We ran ωB97M-V//ωB97X-D3(BJ) on gaseous MoCp2(OMe)2 (name: bis(cyclopentadienyl)dimethoxomolybdenum) and found that its cation energy change on optimisation from the neutral molecule's geometry is -0.39 eV.
We ran ωB97M-V//ωB97X-D3(BJ) on gaseous IrOCl (name: chlorooxoiridium) and found that its cation energy change on optimisation from the neutral molecule's geometry is -0.09 eV.
We ran ωB97M-V//ωB97X-D3(BJ) on gaseous WOBr (name: bromooxotungsten) and found that its cation energy change on optimisation from the neutral molecule's geometry is -0.54 eV.
We ran ωB97M-V//ωB97X-D3(BJ) on gaseous AlCl (name: aluminium monochloride) and found that its cation energy change on optimisation from the neutral molecule's geometry is -0.10 eV.
When gaseous IrCp2 (name: bis(cyclopentadienyl)iridium) is calculated with ωB97M-V//ωB97X-D3(BJ), the cation energy change on optimisation from the neutral molecule's geometry is -0.63 eV.
When gaseous TeH(CF3) (name: hydrido(trifluoromethyl)tellurium) is calculated with ωB97M-V//ωB97X-D3(BJ), the cation energy change on optimisation from the neutral molecule's geometry is -0.15 eV.
We ran ωB97M-V//ωB97X-D3(BJ) on gaseous MnI (name: manganese monoiodide) and found that its cation energy change on optimisation from the neutral molecule's geometry is -0.10 eV and its change in anion energy upon geometry optimization from the neutral structure is -0.14 eV.
We ran ωB97M-V//ωB97X-D3(BJ) on gaseous Te(iPr)2 (name: diisopropyltellurium) and found that its cation energy change on optimisation from the neutral molecule's geometry is -0.04 eV.
We ran ωB97M-V//ωB97X-D3(BJ) on gaseous ZrCl3(NH2) (name: amidotrichlorozirconium) and found that its cation energy change on optimisation from the neutral molecule's geometry is -0.71 eV and its change in anion energy upon geometry optimization from the neutral structure is -0.49 eV.
We ran ωB97M-V//ωB97X-D3(BJ) on gaseous SiMe3(NHMe) (name: trimethyl(methylamino)silane) and found that its cation energy change on optimisation from the neutral molecule's geometry is -0.50 eV.
When gaseous SiFClBr2 (name: dibromochlorofluorosilane) is calculated with ωB97M-V//ωB97X-D3(BJ), the cation energy change on optimisation from the neutral molecule's geometry is -0.54 eV.
We ran ωB97M-V//ωB97X-D3(BJ) on gaseous TiCl3(OtBu) (name: (tert-butoxo)trichlorotitanium) (remark: the ion is at best metastable) and found that its cation energy change on optimisation from the neutral molecule's geometry is -0.83 eV.